{"compound": "polar orthorhombic HfO2 (space group Pca2_1) with 6.25% of the cations replaced by Gd and 6.25% by Ta", "system": "stress-free, one quasi-random Hf28Gd2Ta2O64 cell, uniform polarization reversal with oxygen crossing the cation planes, through Pbcm", "method": "r2SCAN+rVV10", "remark": "4f levels left out", "V‡ per cation site [Å³]": 32.65, "calculated electronic band gap (at the transition state) [eV]": 4.23}
{"compound": "wurtzite AlN with Er on 8.33% of the cation sites", "system": "stress-free, one quasi-random Al44Er4N48 cell, lowest unconstrained path found for polarization reversal in 48 formula units", "method": "r2SCAN+rVV10", "remark": "4f levels left out", "V‡ per cation site [Å³]": 22.11, "axial ratio c/a of the saddle-point configuration": 1.598, "calculated electronic band gap (at the transition state) [eV]": 3.89}
{"compound": "polar o-Hf0.5Zr0.5O2 with 6.25% of the cations replaced by Ti", "system": "(111) film at +1% biaxial strain, one quasi-random Hf15Zr15Ti2O64 cell, uniform polarization reversal with oxygen crossing the cation planes, through Pbcm", "method": "r2SCAN+rVV10", "V‡ per cation site [Å³]": 33.01, "calculated electronic band gap (at the transition state) [eV]": 3.48}
{"compound": "polar orthorhombic (Pca21) ZrO2 with Al on 3.12% of the cation sites, Gd on 3.12% of the cation sites and compensating vacancies on 1.56% of the O sites", "system": "stress-free, one quasi-random Zr30AlGdO63 cell, lowest unconstrained path found for polarization reversal in 32 formula units", "method": "r2SCAN+rVV10", "remark": "4f levels left out", "V‡ per cation site [Å³]": 34.16, "calculated electronic band gap (at the transition state) [eV]": 4.34}
{"compound": "polar orthorhombic (Pca21) Hf0.5Zr0.5O2 with Ba on 3.12% of the cation sites and compensating vacancies on 1.56% of the O sites", "system": "(001) film at 0% biaxial strain, one quasi-random Zr16Hf15BaO63 cell", "method": "r2SCAN+rVV10", "unit-cell volume per cation site [Å³]": 33.83, "average anion off-centring along the polar direction, relative to the fluorite sites [Å]": 0.290, "mean of the two in-plane normal stresses (positive in tension) [GPa]": 0.1}
{"compound": "antipolar orthorhombic (Pbca) ZrO2 with N on 3.12% of the anion sites and compensating vacancies on 1.56% of the O sites", "system": "stress-free, Zr32O61N2 cell", "method": "r2SCAN+rVV10", "unit-cell volume per cation site [Å³]": 33.81}
{"compound": "vacancy-compensated Ba-doped Pca2₁ Hf0.5Zr0.5O2, Ba on 6.25% of cation sites and vacancies on 3.12% of O sites", "system": "stress-free, one quasi-random Hf15Zr15Ba2O62 cell, uniform polarization reversal with oxygen crossing the cation planes, through Pbcm", "method": "r2SCAN+rVV10", "V‡ per cation site [Å³]": 33.63, "calculated electronic band gap (at the transition state) [eV]": 4.08}
{"compound": "B3-type AlN with Dy at 16.7% cation-site occupancy", "system": "stress-free, one quasi-random Al40Dy8N48 cell", "method": "r2SCAN+rVV10", "unit-cell volume per cation site [Å³]": 22.92}